Simulation summary

compound & system & functional & remark & initial-state In 1s core-level shift (CLS) from the mean binding energy of all In sites, averaged over the 14 with 5 O nearest neighbours [eV] & initial-state In 1s core-level shift (CLS) from the mean binding energy of all In sites, averaged over the 9 with 6 O nearest neighbours [eV] \\
\hline
amorphous In-Ga oxide (In:Ga = 1:2) & 24 In atoms, defect-free, quenched sample 8 & r²SCAN & not checked against measurements; a learned potential made the glass & 0.02 & -0.10 \\